Computed values

We ran PBEsol on Ni3PdCd2Ga2 (space group P4/mmm) and found that its calculated band gap is 0.0 eV.

We ran G0W0 with spin-orbit coupling on In2Mg2S5 (space group P-3m1) and found that its calculated band gap is 2.6 eV.

When Cs2TlCuSiTe4 (space group P212121) is calculated with HSE06, the calculated band gap is 1.8 eV.

We ran HSE06 on LiCaSnCl5 (space group P1) and found that its calculated band gap is 4.3 eV.

When HgSe4Zn3 (space group I-42m) is calculated with r2SCAN, the calculated band gap is 1.1 eV.

We ran rev-vdW-DF2 on B3Li2Mg (space group P6_3/mmc) and found that its calculated band gap is 0.0 eV.

We ran r2SCAN+rVV10 on Al4As5In (space group P2_1) and found that its calculated band gap is 1.9 eV.

When brannerite CdO6V2 is calculated with DD-RSH-CAM with spin-orbit coupling, the calculated band gap is 4.6 eV.

When O2PdRb5Te (space group P4/mmm) is calculated with HSE06, the calculated band gap is 1.7 eV.

When F7HoSn (space group P2_1) is calculated with r2SCAN0 (remark: 4f levels left out), the calculated band gap is 9.0 eV.

We ran r2SCAN+U on Cu2Lu2O5 (space group Pna2_1) and found that its calculated band gap is 2.1 eV.

When Se2Te (space group P-1) is calculated with r2SCAN+rVV10, the calculated band gap is 0.4 eV.

When Bi2Ta3Nb3S12 (space group P321) is calculated with HSE06 (remark: without spin-orbit coupling), the calculated band gap is 0.1 eV.

We ran r2SCANh on cubic pyrochlore O7Pb2Ta2 and found that its calculated band gap is 2.5 eV.

We ran DD-r2SCANH on F6Na2Ti (space group R3) and found that its calculated band gap is 11.5 eV.

When AlLaMgS4 (space group Imma) is calculated with r2SCAN, the calculated band gap is 1.3 eV.